Computed values

- cubic Cs2TlBiF6 (No. 225): DFT (PBEsol) (remark: doubtful; without LO-TO splitting) top optical phonon 442 cm⁻¹
- monoclinic In6Ga2Te3Se5 (No. 6), +2% (001) biaxial strain: MACE-MPA-0+D3(BJ) (machine-learned potential) volume 31.3 Å³ per atom
- BaSrHfRuO6 (F-43m): DFT (PBE) density of states within about 0.2 eV of the Fermi level 0.269 states/eV per atom, spin polarisation near the Fermi level -96.99 %, largest spin moment on one atom 1.389 μB
- tetragonal NaLiZnO2 (No. 107), under 7.5 GPa pressure: DFT (PBEsol) volume 11.3 Å³ per atom